Computed values

the gas-phase oxidative addition PtCl2(CO) + HF → PtHCl2F(CO)
functional: transition-state theory with Eckart tunneling on CCSD(T)//ωB97X-D3(BJ)
remark: the same calculation in ωB97M-V missed its lab check on rates; may be far slower at low pressure; its basis overbinds saddles with such heavy atoms, so the barrier is probably too low
log₁₀[k_∞(100 °C)/(cm³ molec⁻¹ s⁻¹)]: -29.3
log₁₀[k_∞(200 °C)/(cm³ molec⁻¹ s⁻¹)]: -25.9
log₁₀[k_∞(300 °C)/(cm³ molec⁻¹ s⁻¹)]: -23.6
log₁₀[k_∞(400 °C)/(cm³ molec⁻¹ s⁻¹)]: -21.9

protolytic ligand exchange Ir(acac)(cod) + HCOOH → Ir(HCOO)(cod) + Hacac in the gas phase, Hacac: acetylacetone (enol), acac: acetylacetonate, cod: 1,5-cyclooctadiene
functional: transition-state theory with Eckart tunneling on ωB97M-V//ωB97X-D3(BJ)
remark: this method missed its lab check on rates
log₁₀[k_∞(100 °C)/(cm³ molec⁻¹ s⁻¹)]: -15.7
log₁₀[k_∞(200 °C)/(cm³ molec⁻¹ s⁻¹)]: -15.0
log₁₀[k_∞(300 °C)/(cm³ molec⁻¹ s⁻¹)]: -14.9
log₁₀[k_∞(400 °C)/(cm³ molec⁻¹ s⁻¹)]: -14.9

gas-phase ligand-exchange reaction AlH(CH3)2 + SnCl4 → AlH(CH3)Cl + Sn(CH3)Cl3
functional: transition-state theory with Eckart tunneling on ωB97M-V//ωB97X-D3(BJ)
remark: not checked against measurements; overstated, as the saddle lies below the reactants
log₁₀[k_∞(100 °C)/(cm³ molec⁻¹ s⁻¹)]: -15.1
log₁₀[k_∞(200 °C)/(cm³ molec⁻¹ s⁻¹)]: -15.1
log₁₀[k_∞(300 °C)/(cm³ molec⁻¹ s⁻¹)]: -15.0
log₁₀[k_∞(400 °C)/(cm³ molec⁻¹ s⁻¹)]: -14.9

gas-phase oxidative addition NbHCp2 + NH3 → NbH2(NH2)Cp2
functional: transition-state theory with Eckart tunneling on r2SCAN-D4//ωB97X-D3(BJ)
remark: the same calculation in ωB97M-V missed its lab check on rates; needs a change of spin, so may be far slower; another path, which needs no crossing of spins, may set the rate; may be far slower at low pressure
log10 of the HPL rate coefficient (cm³ molecule⁻¹ s⁻¹) on the singlet PES at 100 °C: -19.3
log10 of the HPL rate coefficient (cm³ molecule⁻¹ s⁻¹) on the singlet PES at 200 °C: -18.2
log10 of the HPL rate coefficient (cm³ molecule⁻¹ s⁻¹) on the singlet PES at 300 °C: -17.5
log10 of the HPL rate coefficient (cm³ molecule⁻¹ s⁻¹) on the singlet PES at 400 °C: -16.9

the gas-phase protolysis WBr5 + CH3OH → W(CH3O)Br4 + HBr
functional: transition-state theory with Eckart tunneling on r2SCAN-D4//ωB97X-D3(BJ)
remark: the same calculation in ωB97M-V missed its lab check on rates; strong spin-orbit coupling is left out
log₁₀[k_∞(100 °C)/(cm³ molec⁻¹ s⁻¹)]: -13.1
log₁₀[k_∞(200 °C)/(cm³ molec⁻¹ s⁻¹)]: -13.4
log₁₀[k_∞(300 °C)/(cm³ molec⁻¹ s⁻¹)]: -13.6
log₁₀[k_∞(400 °C)/(cm³ molec⁻¹ s⁻¹)]: -13.7

the gas-phase reaction Si(CH3)2(N(CH3)2)2 + SiCl(OSiH3)3 → SiCl(CH3)2(N(CH3)2) + Si(OSiH3)3(N(CH3)2), second reactant: a molecular model of a chloride; surface modeled: silica
functional: transition-state theory with Eckart tunneling on ωB97M-V//ωB97X-D3(BJ)
remark: not checked against measurements; part of the path wasn't followed, so the barrier may be higher
log₁₀[k_∞(100 °C)/(cm³ molec⁻¹ s⁻¹)]: -30.5
log₁₀[k_∞(200 °C)/(cm³ molec⁻¹ s⁻¹)]: -27.9
log₁₀[k_∞(300 °C)/(cm³ molec⁻¹ s⁻¹)]: -26.0
log₁₀[k_∞(400 °C)/(cm³ molec⁻¹ s⁻¹)]: -24.7

gas-phase ligand-exchange reaction PtF6 + BCl3 → PtClF5 + BCl2F
functional: transition-state theory with Eckart tunneling on PBE0-D3(BJ)//ωB97X-D3(BJ)
remark: not checked against measurements; in ωB97M-V at 300 °C it's limited by collisions, so only an upper bound; overstated, as the saddle lies below the reactants; strong spin-orbit coupling is left out
log₁₀[k_∞(100 °C)/(cm³ molec⁻¹ s⁻¹)]: -9.6
log₁₀[k_∞(200 °C)/(cm³ molec⁻¹ s⁻¹)]: -9.7
log₁₀[k_∞(300 °C)/(cm³ molec⁻¹ s⁻¹)]: -10.0
log₁₀[k_∞(400 °C)/(cm³ molec⁻¹ s⁻¹)]: -10.3

gas-phase abstraction Ru(CH2CHCH2)2(cod) + CH3 → Ru(cyclo[CH2CH2CHCHCH2CHCHCH])(CH2CHCH2)2 + CH4, cod: 1,5-cyclooctadiene
functional: transition-state theory with Eckart tunneling on PW6B95-D3(BJ)//ωB97X-D3(BJ)
remark: not checked against measurements
log₁₀[k_∞(100 °C)/(cm³ molec⁻¹ s⁻¹)]: -15.8
log₁₀[k_∞(200 °C)/(cm³ molec⁻¹ s⁻¹)]: -15.3
log₁₀[k_∞(300 °C)/(cm³ molec⁻¹ s⁻¹)]: -14.9
log₁₀[k_∞(400 °C)/(cm³ molec⁻¹ s⁻¹)]: -14.6

the gas-phase ligand exchange Rh(hfac)(CO)2 + Zn(C2H5)2 → Rh(C2H5)(CO)2 + Zn(C2H5)(hfac), hfac: hexafluoroacetylacetonate
functional: transition-state theory with Eckart tunneling on PW6B95-D3(BJ)//ωB97X-D3(BJ)
remark: not checked against measurements
log₁₀[k_∞(100 °C)/(cm³ molec⁻¹ s⁻¹)]: -18.6
log₁₀[k_∞(200 °C)/(cm³ molec⁻¹ s⁻¹)]: -18.1
log₁₀[k_∞(300 °C)/(cm³ molec⁻¹ s⁻¹)]: -17.8
log₁₀[k_∞(400 °C)/(cm³ molec⁻¹ s⁻¹)]: -17.5

gas-phase ligand-exchange reaction WH(CH3)5 + SiH4 → WH2(CH3)4 + SiH3CH3
functional: transition-state theory with Eckart tunneling on PW6B95-D3(BJ)//ωB97X-D3(BJ)
remark: not checked against measurements
log₁₀[k_∞(100 °C)/(cm³ molec⁻¹ s⁻¹)]: -18.9
log₁₀[k_∞(200 °C)/(cm³ molec⁻¹ s⁻¹)]: -18.0
log₁₀[k_∞(300 °C)/(cm³ molec⁻¹ s⁻¹)]: -17.4
log₁₀[k_∞(400 °C)/(cm³ molec⁻¹ s⁻¹)]: -16.9

the gas-phase protolysis HfFI3 + HF → HfF2I2 + HI
functional: transition-state theory with Eckart tunneling on ωB97M-V//ωB97X-D3(BJ)
remark: this method missed its lab check on rates
log₁₀[k_∞(100 °C)/(cm³ molec⁻¹ s⁻¹)]: -12.8
log₁₀[k_∞(200 °C)/(cm³ molec⁻¹ s⁻¹)]: -12.8
log₁₀[k_∞(300 °C)/(cm³ molec⁻¹ s⁻¹)]: -12.7
log₁₀[k_∞(400 °C)/(cm³ molec⁻¹ s⁻¹)]: -12.6

gas-phase silylation Co(EtCp)2 + SiH4 → Co(EtCp)(SiH3) + EtCpH, EtCpH: 1-ethylcyclopentadiene
functional: transition-state theory with Eckart tunneling on r2SCAN-D4//ωB97X-D3(BJ)
remark: not checked against measurements; part of the path wasn't followed, so the barrier may be higher; needs a change of spin, so may be far slower
log10 k_∞ (cm³ molec⁻¹ s⁻¹, doublet PES, T = 100 °C): -30.6
log10 k_∞ (cm³ molec⁻¹ s⁻¹, doublet PES, T = 200 °C): -25.4
log10 k_∞ (cm³ molec⁻¹ s⁻¹, doublet PES, T = 300 °C): -22.9
log10 k_∞ (cm³ molec⁻¹ s⁻¹, doublet PES, T = 400 °C): -21.5

gas-phase I/N(CH3)2 exchange between TaI5 and Al(N(CH3)2)3 yielding Ta(N(CH3)2)I4 and Al(N(CH3)2)2I
functional: transition-state theory with Eckart tunneling on PW6B95-D3(BJ)//ωB97X-D3(BJ)
remark: not checked against measurements; in ωB97M-V at 300 °C it's limited by collisions, so only an upper bound; one step's saddle wasn't found in DFT; overstated, as the saddle lies below the reactants
log₁₀[k_∞(100 °C)/(cm³ molec⁻¹ s⁻¹)]: -9.7
log₁₀[k_∞(200 °C)/(cm³ molec⁻¹ s⁻¹)]: -9.7
log₁₀[k_∞(300 °C)/(cm³ molec⁻¹ s⁻¹)]: -9.7
log₁₀[k_∞(400 °C)/(cm³ molec⁻¹ s⁻¹)]: -10.1

the gas-phase ligand exchange ZrF4 + SiH(CH3)3 → ZrHF3 + SiF(CH3)3
functional: transition-state theory with Eckart tunneling on ωB97M-V//ωB97X-D3(BJ)
remark: not checked against measurements
log₁₀[k_∞(100 °C)/(cm³ molec⁻¹ s⁻¹)]: -25.6
log₁₀[k_∞(200 °C)/(cm³ molec⁻¹ s⁻¹)]: -23.2
log₁₀[k_∞(300 °C)/(cm³ molec⁻¹ s⁻¹)]: -21.7
log₁₀[k_∞(400 °C)/(cm³ molec⁻¹ s⁻¹)]: -20.5

protonolysis reaction Ti(OH)F3(g) + H2O(g) → Ti(OH)2F2(g) + HF(g)
functional: transition-state theory with Eckart tunneling on r2SCAN-D4//ωB97X-D3(BJ)
remark: the same calculation in ωB97M-V missed its lab check on rates
log₁₀[k_∞(100 °C)/(cm³ molec⁻¹ s⁻¹)]: -17.8
log₁₀[k_∞(200 °C)/(cm³ molec⁻¹ s⁻¹)]: -17.0
log₁₀[k_∞(300 °C)/(cm³ molec⁻¹ s⁻¹)]: -16.4
log₁₀[k_∞(400 °C)/(cm³ molec⁻¹ s⁻¹)]: -16.0

the gas-phase ligand exchange Al(CH3)2Cl + Si(CH3)3(N(CH3)2) → Al(N(CH3)2)(CH3)Cl + Si(CH3)4
functional: transition-state theory with Eckart tunneling on ωB97M-V//ωB97X-D3(BJ)
remark: not checked against measurements
log₁₀[k_∞(100 °C)/(cm³ molec⁻¹ s⁻¹)]: -26.4
log₁₀[k_∞(200 °C)/(cm³ molec⁻¹ s⁻¹)]: -24.6
log₁₀[k_∞(300 °C)/(cm³ molec⁻¹ s⁻¹)]: -23.3
log₁₀[k_∞(400 °C)/(cm³ molec⁻¹ s⁻¹)]: -22.4

gas-phase ligand-exchange reaction BBr2CH3 + Al(CH3)3 → BBr(CH3)2 + Al(CH3)2Br
functional: transition-state theory with Eckart tunneling on r2SCAN-D4//ωB97X-D3(BJ)
remark: not checked against measurements; overstated, as the saddle lies below the reactants
log₁₀[k_∞(100 °C)/(cm³ molec⁻¹ s⁻¹)]: -14.4
log₁₀[k_∞(200 °C)/(cm³ molec⁻¹ s⁻¹)]: -14.6
log₁₀[k_∞(300 °C)/(cm³ molec⁻¹ s⁻¹)]: -14.6
log₁₀[k_∞(400 °C)/(cm³ molec⁻¹ s⁻¹)]: -14.6

gas-phase abstraction from MoOCl3 by SiCl3 to form MoOCl2 and SiCl4
functional: transition-state theory with Eckart tunneling on PW6B95-D3(BJ)//ωB97X-D3(BJ)
remark: not checked against measurements; overstated, as the saddle lies below the reactants
log₁₀[k_∞(100 °C)/(cm³ molec⁻¹ s⁻¹)]: -9.9
log₁₀[k_∞(200 °C)/(cm³ molec⁻¹ s⁻¹)]: -10.9
log₁₀[k_∞(300 °C)/(cm³ molec⁻¹ s⁻¹)]: -11.8
log₁₀[k_∞(400 °C)/(cm³ molec⁻¹ s⁻¹)]: -12.4

gas-phase ligand-exchange reaction GeH2Cl2 + BH3 → GeH3Cl + BH2Cl
functional: transition-state theory with Eckart tunneling on PBE0-D3(BJ)//ωB97X-D3(BJ)
remark: not checked against measurements
log₁₀[k_∞(100 °C)/(cm³ molec⁻¹ s⁻¹)]: -15.9
log₁₀[k_∞(200 °C)/(cm³ molec⁻¹ s⁻¹)]: -15.3
log₁₀[k_∞(300 °C)/(cm³ molec⁻¹ s⁻¹)]: -14.9
log₁₀[k_∞(400 °C)/(cm³ molec⁻¹ s⁻¹)]: -14.6

protonolysis reaction Ti(OH)3Br(g) + H2O(g) → Ti(OH)4(g) + HBr(g)
functional: transition-state theory with Eckart tunneling on PBE0-D3(BJ)//ωB97X-D3(BJ)
remark: the same calculation in ωB97M-V missed its lab check on rates
log₁₀[k_∞(100 °C)/(cm³ molec⁻¹ s⁻¹)]: -15.8
log₁₀[k_∞(200 °C)/(cm³ molec⁻¹ s⁻¹)]: -15.3
log₁₀[k_∞(300 °C)/(cm³ molec⁻¹ s⁻¹)]: -15.0
log₁₀[k_∞(400 °C)/(cm³ molec⁻¹ s⁻¹)]: -14.8

protonolysis reaction W(OH)Cl4(g) + H2O(g) → W(OH)2Cl3(g) + HCl(g)
functional: transition-state theory with Eckart tunneling on ωB97M-V//ωB97X-D3(BJ)
remark: this method missed its lab check on rates; strong spin-orbit coupling is left out
log₁₀[k_∞(100 °C)/(cm³ molec⁻¹ s⁻¹)]: -14.1
log₁₀[k_∞(200 °C)/(cm³ molec⁻¹ s⁻¹)]: -14.0
log₁₀[k_∞(300 °C)/(cm³ molec⁻¹ s⁻¹)]: -13.9
log₁₀[k_∞(400 °C)/(cm³ molec⁻¹ s⁻¹)]: -13.8

protonolysis reaction Pt(CH3)2(CO)2(g) + N2H4(g) → Pt(NH2NH)(CH3)(CO)2(g) + CH4(g)
functional: transition-state theory with Eckart tunneling on r2SCAN-D4//ωB97X-D3(BJ)
remark: the same calculation in ωB97M-V missed its lab check on rates
log₁₀[k_∞(100 °C)/(cm³ molec⁻¹ s⁻¹)]: -34.8
log₁₀[k_∞(200 °C)/(cm³ molec⁻¹ s⁻¹)]: -30.7
log₁₀[k_∞(300 °C)/(cm³ molec⁻¹ s⁻¹)]: -27.9
log₁₀[k_∞(400 °C)/(cm³ molec⁻¹ s⁻¹)]: -25.8

protonolysis reaction GeCl4(g) + PH3(g) → GeCl3PH2(g) + HCl(g)
functional: transition-state theory with Eckart tunneling on CCSD(T)//ωB97X-D3(BJ)
remark: the same calculation in ωB97M-V missed its lab check on rates; its basis overbinds saddles with such heavy atoms, so the barrier is probably too low
log₁₀[k_∞(100 °C)/(cm³ molec⁻¹ s⁻¹)]: -34.6
log₁₀[k_∞(200 °C)/(cm³ molec⁻¹ s⁻¹)]: -30.0
log₁₀[k_∞(300 °C)/(cm³ molec⁻¹ s⁻¹)]: -27.0
log₁₀[k_∞(400 °C)/(cm³ molec⁻¹ s⁻¹)]: -24.8

gas-phase protolysis TaH3Cp2 + PH3 → TaH3(PH2)Cp + CpH
functional: transition-state theory with Eckart tunneling on PBE0-D3(BJ)//ωB97X-D3(BJ)
remark: the same calculation in ωB97M-V missed its lab check on rates
log₁₀[k_∞(100 °C)/(cm³ molec⁻¹ s⁻¹)]: -42.4
log₁₀[k_∞(200 °C)/(cm³ molec⁻¹ s⁻¹)]: -36.2
log₁₀[k_∞(300 °C)/(cm³ molec⁻¹ s⁻¹)]: -32.1
log₁₀[k_∞(400 °C)/(cm³ molec⁻¹ s⁻¹)]: -29.2

gas-phase ligand transfer Nb(N(CH3)2)5 + SiH2Cl2 -> Nb(N(CH3)2)4Cl + SiH2ClN(CH3)2
functional: transition-state theory with Eckart tunneling on ωB97M-V//ωB97X-D3(BJ)
remark: not checked against measurements
log₁₀[k_∞(100 °C)/(cm³ molec⁻¹ s⁻¹)]: -20.0
log₁₀[k_∞(200 °C)/(cm³ molec⁻¹ s⁻¹)]: -19.4
log₁₀[k_∞(300 °C)/(cm³ molec⁻¹ s⁻¹)]: -19.0
log₁₀[k_∞(400 °C)/(cm³ molec⁻¹ s⁻¹)]: -18.6

protonolysis reaction AlH(CH3)2(g) + CH3SH(g) → Al(CH3S)(CH3)2(g) + H2(g)
functional: transition-state theory with Eckart tunneling on PW6B95-D3(BJ)//ωB97X-D3(BJ)
remark: the same calculation in ωB97M-V missed its lab check on rates; overstated, as the saddle lies below the reactants
log₁₀[k_∞(100 °C)/(cm³ molec⁻¹ s⁻¹)]: -13.3
log₁₀[k_∞(200 °C)/(cm³ molec⁻¹ s⁻¹)]: -13.5
log₁₀[k_∞(300 °C)/(cm³ molec⁻¹ s⁻¹)]: -13.6
log₁₀[k_∞(400 °C)/(cm³ molec⁻¹ s⁻¹)]: -13.6

protonolysis reaction GeCl2(OCH3)2(g) + CH3OH(g) → GeCl(OCH3)3(g) + HCl(g)
functional: transition-state theory with Eckart tunneling on ωB97M-V//ωB97X-D3(BJ)
remark: this method missed its lab check on rates
log₁₀[k_∞(100 °C)/(cm³ molec⁻¹ s⁻¹)]: -22.6
log₁₀[k_∞(200 °C)/(cm³ molec⁻¹ s⁻¹)]: -20.9
log₁₀[k_∞(300 °C)/(cm³ molec⁻¹ s⁻¹)]: -19.8
log₁₀[k_∞(400 °C)/(cm³ molec⁻¹ s⁻¹)]: -19.0

gas-phase ligand-exchange reaction PtF6 + SiH2Cl2 → PtClF5 + SiH2ClF
functional: transition-state theory with Eckart tunneling on PBE0-D3(BJ)//ωB97X-D3(BJ)
remark: not checked against measurements; in ωB97M-V at 300 °C it's limited by collisions, so only an upper bound; a lower saddle may exist; overstated, as the saddle lies below the reactants; strong spin-orbit coupling is left out
log₁₀[k_∞(100 °C)/(cm³ molec⁻¹ s⁻¹)]: -9.8
log₁₀[k_∞(200 °C)/(cm³ molec⁻¹ s⁻¹)]: -10.3
log₁₀[k_∞(300 °C)/(cm³ molec⁻¹ s⁻¹)]: -10.8
log₁₀[k_∞(400 °C)/(cm³ molec⁻¹ s⁻¹)]: -11.1

gas-phase oxidative addition Mo(EtCp)2 + CH4 → MoH(EtCp)2(CH3)
functional: transition-state theory with Eckart tunneling on ωB97M-V//ωB97X-D3(BJ)
remark: this method missed its lab check on rates; needs a change of spin, so may be far slower; another path, which needs no crossing of spins, may set the rate; may be far slower at low pressure
log10 of the HPL rate coefficient (cm³ molecule⁻¹ s⁻¹) on the singlet PES at 100 °C: -23.9
log10 of the HPL rate coefficient (cm³ molecule⁻¹ s⁻¹) on the singlet PES at 200 °C: -21.9
log10 of the HPL rate coefficient (cm³ molecule⁻¹ s⁻¹) on the singlet PES at 300 °C: -20.5
log10 of the HPL rate coefficient (cm³ molecule⁻¹ s⁻¹) on the singlet PES at 400 °C: -19.5

oxidative addition of SiH2Cl2 to Rh(acac)(cod) in the gas phase, giving Rh(SiH2Cl)(acac)(cod)Cl, acac: acetylacetonate, cod: 1,5-cyclooctadiene
functional: transition-state theory with Eckart tunneling on r2SCAN-D4//ωB97X-D3(BJ)
remark: the same calculation in ωB97M-V missed its lab check on rates; a lower saddle may exist; may be far slower at low pressure
log₁₀[k_∞(100 °C)/(cm³ molec⁻¹ s⁻¹)]: -25.2
log₁₀[k_∞(200 °C)/(cm³ molec⁻¹ s⁻¹)]: -23.2
log₁₀[k_∞(300 °C)/(cm³ molec⁻¹ s⁻¹)]: -21.9
log₁₀[k_∞(400 °C)/(cm³ molec⁻¹ s⁻¹)]: -21.0

gas-phase reaction Hf(CH3O)(MeCp)2(CH3) + HOSiH2OSiH2OH → Hf(OSiH2OSiH2OH)(CH3O)(MeCp)(CH3) + MeCpH, path: direct proton transfer from the second OH; second reactant: a molecular model of a pair of neighbouring silanols; surface modeled: silica; MeCpH: 1-methylcyclopentadiene
functional: transition-state theory with Eckart tunneling on ωB97M-V//ωB97X-D3(BJ)
remark: not checked against measurements; part of the path wasn't followed, so the barrier may be higher
log₁₀[k_∞(100 °C)/(cm³ molec⁻¹ s⁻¹)]: -21.5
log₁₀[k_∞(200 °C)/(cm³ molec⁻¹ s⁻¹)]: -20.6
log₁₀[k_∞(300 °C)/(cm³ molec⁻¹ s⁻¹)]: -20.1
log₁₀[k_∞(400 °C)/(cm³ molec⁻¹ s⁻¹)]: -19.6

gas-phase protolysis Ru(CH3)Cp(CO)2 + HI → Ru(CH3)I(CO)2 + CpH
functional: transition-state theory with Eckart tunneling on ωB97M-V//ωB97X-D3(BJ)
remark: this method missed its lab check on rates
log₁₀[k_∞(100 °C)/(cm³ molec⁻¹ s⁻¹)]: -29.6
log₁₀[k_∞(200 °C)/(cm³ molec⁻¹ s⁻¹)]: -26.3
log₁₀[k_∞(300 °C)/(cm³ molec⁻¹ s⁻¹)]: -24.1
log₁₀[k_∞(400 °C)/(cm³ molec⁻¹ s⁻¹)]: -22.5